Crystal & Symmetry & Theory & Result \\
\hline
Ba6RhPt2 & Pnnm & DFT-r2SCAN & r2SCAN product λ⟨ω²⟩ of EPC constant and mean square phonon frequency 10 meV²; Allen–Dynes logarithmic average frequency 6.1 meV \\
Cs₆RbS & C2/c, No. 15 & DFT-r2SCAN & r2SCAN product λ⟨ω²⟩ of EPC constant and mean square phonon frequency 5 meV²; α²F-weighted log-average phonon energy from r2SCAN 3.1 meV \\
Sm3InN & Pm-3m & DFT-r2SCAN & r2SCAN product λ⟨ω²⟩ of EPC constant and mean square phonon frequency 151 meV²; α²F-weighted log-average phonon energy from r2SCAN 16.0 meV; clean-limit depairing current density 0.00 MA/cm² \\
Y₂Mo₂C₃ & C2/m, No. 12 & DFT-r2SCAN & r2SCAN product λ⟨ω²⟩ of EPC constant and mean square phonon frequency 391 meV²; α²F-weighted log-average phonon energy from r2SCAN 32.9 meV \\
Pb₂La₄ICl₂ & P3̄m1, No. 164 & DFT-r2SCAN & r2SCAN product λ⟨ω²⟩ of EPC constant and mean square phonon frequency 33 meV²; α²F-weighted log-average phonon energy from r2SCAN 8.9 meV \\
W₃NiB₃ & Cmcm, No. 63 & DFT-r2SCAN & r2SCAN product λ⟨ω²⟩ of EPC constant and mean square phonon frequency 498 meV²; Allen–Dynes logarithmic average frequency 27.0 meV \\
Ti₆ON & P3̄1c, No. 163 & DFT-r2SCAN & r2SCAN product λ⟨ω²⟩ of EPC constant and mean square phonon frequency 311 meV²; α²F-weighted log-average phonon energy from r2SCAN 29.3 meV \\
Pb2La4I3 & P-3m1 & DFT-r2SCAN & r2SCAN product λ⟨ω²⟩ of EPC constant and mean square phonon frequency 28 meV²; α²F-weighted log-average phonon energy from r2SCAN 8.9 meV \\